At the r²SCAN level, MgHfZrN3 in Imm2 shows a bulk modulus K of 230 GPa.